Calculated properties

monoclinic CuNiGe3O8 in Cm, (100) plane strained biaxially by -0.75% by r²SCAN+rVV10 => largest on-site spin moment 1.673 μ_B, total energy per atom referenced to zero strain 1.616 meV per atom, half-trace of the in-plane stress tensor (compression negative) -3.412 GPa
tetragonal Rb4Li4Te3Se in I4mm by PET-OMat-S (machine-learned potential) => polycrystalline shear modulus in the Voigt-Reuss-Hill approximation 11.01 GPa, E_VRH 27.33 GPa, highest Γ-point phonon frequency of the simulation cell 317.1 cm-1, excess enthalpy over a mechanical mixture of P4/nmm RbLiTe and P4/nmm RbLiSe 6.855 meV per atom, polycrystalline Poisson's ratio ν (Hill average) 0.242, aggregate compressional wave velocity VP 2.981 km s⁻¹
In2Te5 in I4/m, -4.5% biaxial strain in the (001) plane, other dimensions held by PET-OMAD-S (machine-learned potential) => total energy per atom referenced to zero strain 29.14 meV per atom, half-trace of the in-plane stress tensor (compression negative) -3.715 GPa
LaAgMgIn4 in P4/mmm by r²SCAN+rVV10 => cell volume per atom 25.0 Å³/atom